{"compound": "Ge(111) surface with each topmost Ge atom bonded to one H atom", "system": "etch step (*Ge)GeH3 + *Ge-H → *Ge + *Ge + GeH4(g) (GeH4 leaving, with a neighbour's H; once the site has reacted with 2 H2), 1.25 nm² surface cell", "method": "r²SCAN+rVV10", "Ge-H distance at the transition state (a bond that the reaction forms) [Å]": 1.62, "scissile Ge–H bond length in the transition structure [Å]": 1.93, "TS bond distance of the Ge–Ge bond cleaved in the reaction [Å]": 3.28}